Calculated properties

molybdenum disilicide (MoSi2) (space group P6_222, No. 180), (10-11)-oriented surface, C40 structure, 17.0 Å slab, relaxed in the 1×1 cell, a cut that shares one atomic plane's atoms between the two sides, with Si outermost on both sides
functional: r2SCAN meta-GGA
remark: r2SCAN probably overstates the clean faces' magnetism; treated as a metal, though r2SCAN gives it a small gap
work function: 4.7 eV
experiment: MoSi2 (I4/mmm): work function 4.73 eV

hafnium diboride (HfB2) (space group P6/mmm, No. 191), (0001)-oriented surface, AlB2-type, 17.4 Å thick slab, relaxed (1×1) surface cell, cleaved between atomic layers 1.74 Å apart, one face B-terminated and the other Hf-terminated
functional: r2SCAN meta-GGA
remark: r2SCAN probably overstates the clean faces' magnetism
work function (on the side cut with B outermost): 6.2 eV
work function (on the side cut with Hf outermost): 4.4 eV